Computed values

Crystal, System, Method, Remark, Normal component of the electric field within the film (negative if directed against the polarisation) [MV/cm]
a shorted capacitor of tetragonal (P4mm) BaTiO3 (001) between RuO2-ended SrRuO3(001) electrodes, "17 cation planes thick, ending in BaO, at -2% biaxial strain, cubic perovskite SrRuO3 strained to fit the film, abrupt single-domain model", LDA on r²SCAN+rVV10 geometries, "not checked against measurements; sensitive to spin; carriers spilled into the film in r2SCAN+rVV10, so barriers and fields reflect a pinned band edge, not the interface", -3.5